DFT results

MoVC2 in P-3m1, (10-10) surface, 5.0 Å film
functional: HLE17
electronic DOS in a window of about ±0.2 eV centered on the Fermi energy: 0.519 states/eV per atom

HfTaV2S8 in P2/m, sheet, 1 layer
functional: r2SCAN+D3(BJ)
electronic DOS in a window of about ±0.2 eV centered on the Fermi energy: 0.348 states/eV per atom
spin polarization P close to the Fermi level: 83.89 %
largest single-site spin moment (m_max): 1.432 μB

tetragonal NiCo3Mn4 in P4/mmm, (110) slab, 4.0 Å film
functional: PBEsol
electronic DOS in a window of about ±0.2 eV centered on the Fermi energy: 1.429 states/eV per atom
spin polarization P close to the Fermi level: 43.46 %
largest single-site spin moment (m_max): 3.326 μB

monoclinic TiY5N6 in C2/m, (010) slab, 10.1 Å film
functional: LDA
electronic DOS in a window of about ±0.2 eV centered on the Fermi energy: 0.282 states/eV per atom